Calculated properties

At the r2SCAN meta-GGA level, BaSrAl2Ge2 (P-3m1) shows a number of electrons in occupied 4p states per Ge atom of 3.5 and a mean energy of the filled germanium 4p states measured from the Fermi level of -2.90 eV.
According to r²SCAN+rVV10 shifted to the HSE06 gap, monoclinic C12H16B2Mg (P21/c) has a static index of refraction (electronic only) of 1.74, a clamped-ion dielectric permittivity ε(∞) of 3.04, a n(589 nm) of 1.79, a long-wavelength Δn of 0.136, a birefringence Δn at 589 nm of 0.152 and a νd of 22.
According to r2SCAN meta-GGA, tetragonal Y5Ag4In (P4/mmm) has a formation energy of -0.38 eV atom⁻¹.
According to r2SCAN meta-GGA, monoclinic Sr3Ni2Sn3 (C2/m) has an absorptive part of the interband relative permittivity at 3 eV of 7.3 and an absorptive part of the interband relative permittivity at 5 eV of 5.5.
At the r²SCAN+rVV10 level, trigonal RaCa2As2 (P-3m1) shows an average Bader volume of Ra of 34.6 Å^3, an average Bader volume of Ca of 16.4 Å^3 and an average Bader volume of As of 50.8 Å^3.
At the r2SCAN meta-GGA level, orthorhombic La2NiSn (Pnma) shows a CIELAB lightness L* of 76, an a* (CIELAB colour) of 0.00, a b* (CIELAB color) of 3 and a C* of 3.
At the r²SCAN+rVV10 shifted to the HSE06 gap level, orthorhombic Pb3O2(SO3) (Cmc21) shows a refractive index at 589 nm for light polarized along a of 2.32, a refractive index nb at 589 nm of 2.30 and a refractive index nc at 589 nm of 2.29.
According to r2SCAN meta-GGA, monoclinic Cr2N (P21/c) has a chromium electric field gradient (Vzz) of 3.37 ×10²¹ V/m², an electric field gradient asymmetry η at the chromium nucleus of 0.54, a magnitude of CQ(Cr) of 12.2 MHz, a highest pure quadrupole resonance frequency of chromium of 6.41 MHz, a nitrogen electric field gradient (Vzz) of 0.92 ×10²¹ V/m² and an electric field gradient asymmetry η at the nitrogen nucleus of 0.74.